DFT results

Crystal  Symmetry  Case  Method  Remark  Result
Y3InP4  Pm-3m  neutral missing phosphorus atom (next to 6 Y), 32-atom host supercell  r²SCAN  -  density of states within about 0.4 eV of the Fermi level 0.203 states/eV per atom
Pd3In2PCl  R3m  neutral In-on-Cl antisite, 28-atom cell  GGA-PBE  -  density of states within about 0.4 eV of the Fermi level 0.392 states/eV per atom
CuRh  P4/mmm  -  GGA-PBEsol  doubtful  density of states within about 0.4 eV of the Fermi level 1.438 states/eV per atom
TaTi  Pm-3m  -  LDA  -  density of states within about 0.4 eV of the Fermi level 1.681 states/eV per atom; energy of mixing from Ta and Ti in the Im-3m structure 42.72 meV/atom
rock salt TiN  -  neutral missing titanium atom, 32-atom host supercell  GGA-PBEsol  doubtful: the result may have an error that comes from the set-up or the analysis  density of states within about 0.4 eV of the Fermi level 0.425 states/eV per atom
CoNiAl3  R3m  -  GGA-PBE  -  density of states within about 0.4 eV of the Fermi level 0.830 states/eV per atom; spin polarisation near the Fermi level -37.70 %; largest spin moment on one atom 1.173 μB
Zr2Rh  I4/mcm  neutral missing rhodium atom, 24-atom host supercell  r2SCAN+D3(BJ)+SOC  -  density of states within about 0.4 eV of the Fermi level 1.242 states/eV per atom
WHfSe2Te2  P-6m2  bismuth on the tellurium site, 1 out of 8  PBE+D3(BJ)  -  density of states within about 0.4 eV of the Fermi level 0.431 states/eV per atom